Task: estimate the HSE06 (relaxed in HSE06) result for amorphous InGaZnO4 containing an H_i defect (independent structural model 5 with 168 atoms) (remark: a learned potential made the glass; not checked against measurements; the RPA puts such levels lower in energy).
Answer: transition level below conduction band (+1/-1, between each charge's most stable site, counting only the hydride at -1) -0.70 eV and transition level below conduction band (+1/-1, between each charge's most stable site) -0.22 eV